Compound, Space group, Case, Method, Result
HfZnN2, P63mc, -, DFT-r2SCAN, formation enthalpy -1.17 eV atom⁻¹
BaCN2, I4/mcm, -, DFT-r2SCAN, modulus of elasticity in shear 30 GPa; Young's modulus 77 GPa
K2B4N5H, P21/c, -, DFT-r2SCAN, formation enthalpy -1.02 eV atom⁻¹
CuInZrSe2S, Cmcm, (010) surface, r2SCAN+rVV10, IP 4.68 eV
GaZn4Ba4Li4K3F24, R3m, -, DFT-r2SCAN, mean atomic volume 13.1 Å3/atom
SnMgLa2O6, P21/c, neutral oxygen monovacancy, r2SCAN+rVV10, net magnetic moment of the vacancy supercell relative to the pristine supercell 0.00 μB
Zr3SrN4, C2/m, -, DFT-r2SCAN, magnetization M 0.00 μB/atom
Ta2LaO5N, Pnma, -, DFT-r2SCAN, crystallographic density Dx 8.39 g/cm3; energy above the convex hull of competing phases 40 meV atom⁻¹; crystal binding energy relative to isolated atoms 7.35 eV atom⁻¹
Ta3B2C2, P63/mmc, -, DFT-r2SCAN, modulus of elasticity in shear 199 GPa; Young's modulus 496 GPa
YTi6S13Cl, R3, -, HSE06+D3, magnetization M 0.00 μB/atom
In3Ni, I4/mmm, "(105) surface, NM calculation", RPBE, vacuum work function 3.84 eV
Mg2GaAlAs2Te2, Pm, -, r2SCAN+rVV10, mean atomic volume 27.3 Å3/atom